## amorphous In-Ga-Zn oxide (In:Ga:Zn = 1:4:1), O atom (neighbours Ga at 1.84 Å (which has 4 O), Ga at 1.87 Å (4 O), Ga at 1.88 Å (4 O); 2.55 Å from the defect) at an O vacancy (charge 0; the missing O was bonded to 3 Ga; nearest metals Ga at 1.4 Å, Ga at 1.7 Å, Ga at 2.4 Å, Ga at 3.5 Å and In at 3.6 Å)
r²SCAN results
remark: such values missed their lab check; a learned potential made the glass
nuclear quadrupole coupling constant C_Q of ¹⁷O: 5.53 MHz
asymmetry parameter of the nuclear quadrupole interaction: 0.28

## a-In-Ga-O (cation ratio In:Ga = 1:2), O atom (bonded to 1 In and 3 Ga at 1.91 to 2.16 Å), no defects, quench #5
HSE06 on r²SCAN geometries results
remark: such values missed their lab check; a learned potential made the glass
nuclear quadrupole coupling constant C_Q of ¹⁷O: -1.90 MHz

## a-In-Ga-O (cation ratio In:Ga = 1:5), O atom (bonded to 2 In and 1 Ga; 2.88 Å from the defect) at an O vacancy holding one H (charge -1; as H on metal; the missing O was bonded to 3 Ga; nearest metals Ga at 1.8 Å, Ga at 1.8 Å, Ga at 2.0 Å, Ga at 3.3 Å and Ga at 3.6 Å)
LAK on r²SCAN geometries results
remark: such values missed their lab check; a learned potential made the glass; metals trap two of the electrons, and in HSE06 such forms are almost never as stable as charge +1
nuclear quadrupole coupling constant C_Q of ¹⁷O: 3.93 MHz

## amorphous 2:3:1 indium-gallium-zinc oxide, O atom (bonded to 2 Ga and 2 Zn; to 2 Ga and 1 Zn without the defect; 2.37 Å from the defect) at interstitial H (charge -1; as a hydroxyl; nearest metals In at 2.3 Å, Ga at 2.5 Å, Ga at 2.6 Å, Ga at 2.7 Å and Zn at 3.0 Å)
HSE06 on r²SCAN geometries results
remark: such values missed their lab check; a learned potential made the glass; metals trap two of the electrons, and in HSE06 such forms are almost never as stable as charge +1; includes a lasting rearrangement of the glass; the sign means little, as η is near 1
nuclear quadrupole coupling constant C_Q of ¹⁷O: 3.46 MHz

## amorphous 3:1:1 indium-gallium-zinc oxide, O atom (bonded to 1 In and 3 Ga; 2.57 Å from the defect) at an O vacancy holding two H (charge +2; as one H on metal and a hydroxyl; the missing O was bonded to 1 In and 2 Ga; nearest metals Ga at 1.9 Å, Ga at 2.2 Å, In at 2.8 Å, In at 3.4 Å and In at 3.5 Å)
HSE06 on r²SCAN geometries results
remark: such values missed their lab check; a learned potential made the glass
nuclear quadrupole coupling constant C_Q of ¹⁷O: 2.25 MHz

## a-Ga-Zn-O (cation ratio Ga:Zn = 1:1), O atom (bonded to 1 Ga and 3 Zn; 3.62 Å from the defect) at interstitial H (charge -1; as a hydroxyl; nearest metals Ga at 2.5 Å, Zn at 2.6 Å, Zn at 2.8 Å, Zn at 2.8 Å and Ga at 3.1 Å)
r²SCAN results
remark: such values missed their lab check; a learned potential made the glass; metals trap two of the electrons; includes a lasting rearrangement of the glass
nuclear quadrupole coupling constant C_Q of ¹⁷O: 2.92 MHz
asymmetry parameter of the nuclear quadrupole interaction: 0.61

## amorphous 3:2:1 indium-gallium-zinc oxide, O atom (bonded to 2 In and 1 Ga; 2.39 Å from the defect) at an O vacancy (charge 0; the missing O was bonded to 3 In; nearest metals In at 1.9 Å, In at 1.9 Å, In at 2.5 Å, In at 3.0 Å and Ga at 3.4 Å)
r²SCAN results
remark: such values missed their lab check; a learned potential made the glass
nuclear quadrupole coupling constant C_Q of ¹⁷O: 5.80 MHz
asymmetry parameter of the nuclear quadrupole interaction: 0.06

## amorphous In-Zn oxide (In:Zn = 5:1), O atom (bonded to 4 In; 2.93 Å from the defect) at interstitial H (charge -1; as a hydroxyl; nearest metals Zn at 2.5 Å, In at 2.6 Å, In at 2.9 Å, In at 2.9 Å and In at 3.0 Å)
r²SCAN results
remark: such values missed their lab check; a learned potential made the glass; it may ionize in a larger cell; metals trap two of the electrons, and in HSE06 such forms are almost never as stable as charge +1
nuclear quadrupole coupling constant C_Q of ¹⁷O: -2.09 MHz
asymmetry parameter of the nuclear quadrupole interaction: 0.48

## a-In-Zn-O (cation ratio In:Zn = 2:1), O atom (bonded to 1 In and 2 Zn; 3.65 Å from the defect) at an O vacancy (charge 0; the missing O was bonded to 3 In and 1 Zn; nearest metals Zn at 1.8 Å, In at 1.8 Å, In at 2.5 Å, In at 2.7 Å and Zn at 3.8 Å)
HSE06 on r²SCAN geometries results
remark: such values missed their lab check; a learned potential made the glass
nuclear quadrupole coupling constant C_Q of ¹⁷O: 3.83 MHz

## amorphous 2:1:3 indium-gallium-zinc oxide, O atom (bonded to 1 In, 1 Ga and 1 Zn at 1.85 to 2.10 Å), no defects, quench #7
r²SCAN results
remark: such values missed their lab check; a learned potential made the glass
nuclear quadrupole coupling constant C_Q of ¹⁷O: 4.12 MHz
asymmetry parameter of the nuclear quadrupole interaction: 0.03

## a-In-Ga-O (cation ratio In:Ga = 3:1), O atom (bonded to 3 In at 2.02 to 2.10 Å), no defects, quench #6
r²SCAN results
remark: such values missed their lab check; a learned potential made the glass
nuclear quadrupole coupling constant C_Q of ¹⁷O: 6.67 MHz
asymmetry parameter of the nuclear quadrupole interaction: 0.47

## a-Ga-Zn-O (cation ratio Ga:Zn = 2:1), O atom (bonded to 2 Ga and 1 Zn; 3.07 Å from the defect) at interstitial H (charge +1; as a hydroxyl; nearest metals Ga at 2.5 Å, Ga at 2.6 Å, Ga at 2.7 Å, Zn at 2.9 Å and Ga at 2.9 Å)
LAK on r²SCAN geometries results
remark: such values missed their lab check; a learned potential made the glass; includes a lasting rearrangement of the glass
nuclear quadrupole coupling constant C_Q of ¹⁷O: 4.81 MHz

## amorphous 1:2:1 indium-gallium-zinc oxide, O atom (bonded to 1 In, 1 Ga and 1 Zn; 3.88 Å from the defect) at interstitial H (charge +1; as a hydroxyl; nearest metals Ga at 2.4 Å, Ga at 2.5 Å, Zn at 2.9 Å, In at 3.1 Å and Ga at 3.2 Å)
r²SCAN results
remark: such values missed their lab check; a learned potential made the glass
nuclear quadrupole coupling constant C_Q of ¹⁷O: 5.17 MHz
asymmetry parameter of the nuclear quadrupole interaction: 0.48

## amorphous In-Ga oxide (In:Ga = 2:1), O atom (neighbours Ga at 1.97 Å (which has 6 O), In at 2.06 Å (5 O), In at 2.22 Å (6 O), Ga at 2.30 Å (5 O); 2.05 Å from the defect) at an O vacancy (charge +2; the missing O was bonded to 2 In and 1 Ga; nearest metals In at 2.2 Å, In at 2.2 Å, Ga at 2.9 Å, In at 3.1 Å and Ga at 3.2 Å)
r²SCAN results
remark: such values missed their lab check; a learned potential made the glass
nuclear quadrupole coupling constant C_Q of ¹⁷O: 2.87 MHz
asymmetry parameter of the nuclear quadrupole interaction: 0.67

## a-In-Zn-O (cation ratio In:Zn = 1:2), O atom (bonded to 2 In and 2 Zn; 3.31 Å from the defect) at interstitial H (charge -1; as a hydroxyl; nearest metals Zn at 2.3 Å, In at 2.4 Å, Zn at 2.5 Å, Zn at 2.6 Å and In at 3.1 Å)
r²SCAN results
remark: such values missed their lab check; a learned potential made the glass; it may ionize in a larger cell; metals trap two of the electrons, and in HSE06 such forms are almost never as stable as charge +1; includes a lasting rearrangement of the glass
nuclear quadrupole coupling constant C_Q of ¹⁷O: 2.60 MHz
asymmetry parameter of the nuclear quadrupole interaction: 0.73

## amorphous In-Ga-Zn oxide (In:Ga:Zn = 1:1:4), O atom (bonded to 1 In, 1 Ga and 1 Zn; 3.74 Å from the defect) at interstitial H (charge -1; as H on metal; nearest metals Zn at 1.7 Å, In at 2.0 Å, Zn at 2.8 Å, In at 3.3 Å and Zn at 3.4 Å)
LAK on r²SCAN geometries results
remark: such values missed their lab check; a learned potential made the glass; usually not the lowest form at this charge
nuclear quadrupole coupling constant C_Q of ¹⁷O: 4.33 MHz

## a-Ga-Zn-O (cation ratio Ga:Zn = 1:2), O atom (bonded to 1 Ga and 2 Zn; 3.47 Å from the defect) at an O vacancy (charge 0; the missing O was bonded to 1 Ga and 2 Zn; nearest metals Zn at 1.3 Å, Ga at 1.6 Å, Zn at 1.7 Å, Zn at 3.4 Å and Ga at 3.5 Å)
r²SCAN results
remark: such values missed their lab check; a learned potential made the glass
nuclear quadrupole coupling constant C_Q of ¹⁷O: 5.12 MHz
asymmetry parameter of the nuclear quadrupole interaction: 0.29

## amorphous 5:1:6 indium-gallium-zinc oxide, O atom (bonded to 2 In and 2 Zn; 3.07 Å from the defect) at an O vacancy holding two H (charge 0; as two H on metals; the missing O was bonded to 4 Zn; nearest metals Zn at 1.9 Å, Zn at 1.9 Å, Zn at 1.9 Å, Zn at 2.2 Å and Ga at 3.5 Å)
HSE06 on r²SCAN geometries results
remark: such values missed their lab check; a learned potential made the glass
nuclear quadrupole coupling constant C_Q of ¹⁷O: -1.53 MHz

## Ga2O3 (amorphous), O atom (bonded to 3 Ga; 3.82 Å from the defect) at an O vacancy (charge 0; the missing O was bonded to 3 Ga; nearest metals Ga at 1.6 Å, Ga at 1.6 Å, Ga at 2.7 Å, Ga at 3.1 Å and Ga at 3.6 Å)
HSE06 on r²SCAN geometries results
remark: such values missed their lab check; a learned potential made the glass
nuclear quadrupole coupling constant C_Q of ¹⁷O: 6.61 MHz

## a-In-Zn-O (cation ratio In:Zn = 1:3), O atom (bonded to 3 Zn at 1.88 to 1.96 Å), no defects, quench #5
HSE06 on r²SCAN geometries results
remark: such values missed their lab check; a learned potential made the glass
nuclear quadrupole coupling constant C_Q of ¹⁷O: 3.51 MHz

## amorphous InGaZnO4, O atom (bonded to 1 In and 2 Ga; to 2 In and 2 Ga without the defect; 3.36 Å from the defect) at an O vacancy holding one H (charge -1; as H on metal; the missing O was bonded to 3 In and 1 Zn; nearest metals In at 1.7 Å, Zn at 1.7 Å, In at 2.1 Å, In at 2.5 Å and Ga at 3.6 Å)
LAK on r²SCAN geometries results
remark: such values missed their lab check; a learned potential made the glass; it may ionize in a larger cell; metals trap two of the electrons, and in HSE06 such forms are almost never as stable as charge +1
nuclear quadrupole coupling constant C_Q of ¹⁷O: -3.11 MHz

## amorphous 1:3:6 indium-gallium-zinc oxide, O atom (bonded to 1 In, 1 Ga and 1 Zn; 2.91 Å from the defect) at an O vacancy holding two H (charge +2; as one H on metal and a hydroxyl; the missing O was bonded to 2 Ga and 1 Zn; nearest metals Ga at 1.8 Å, Ga at 1.9 Å, Zn at 2.6 Å, Zn at 3.2 Å and Ga at 3.4 Å)
LAK on r²SCAN geometries results
remark: such values missed their lab check; a learned potential made the glass
nuclear quadrupole coupling constant C_Q of ¹⁷O: 4.66 MHz

## amorphous 4:1:1 indium-gallium-zinc oxide, O atom (bonded to 3 In and 1 Ga; 3.18 Å from the defect) at an O vacancy with one H 3.2 Å away (charge -1; as H on metal; the missing O was bonded to 2 In, 1 Ga and 1 Zn; the metals nearest to the vacant site are Ga at 1.5 Å, In at 1.9 Å, In at 2.1 Å, Ga at 3.7 Å and In at 3.8 Å)
LAK on r²SCAN geometries results
remark: such values missed their lab check; a learned potential made the glass; it may ionize in a larger cell; metals trap two of the electrons, and in HSE06 such forms are almost never as stable as charge +1; includes a lasting rearrangement of the glass
nuclear quadrupole coupling constant C_Q of ¹⁷O: 2.28 MHz

## a-Ga-Zn-O (cation ratio Ga:Zn = 1:5), O atom (bonded to 4 Zn; 3.79 Å from the defect) at interstitial H (charge -1; as a hydroxyl; nearest metals Zn at 2.2 Å, Zn at 2.4 Å, Zn at 2.4 Å, Zn at 2.4 Å and Zn at 2.8 Å)
HSE06 on r²SCAN geometries results
remark: such values missed their lab check; a learned potential made the glass; it may ionize in a larger cell; metals trap two of the electrons, and in HSE06 such forms are almost never as stable as charge +1; includes a lasting rearrangement of the glass
nuclear quadrupole coupling constant C_Q of ¹⁷O: -1.71 MHz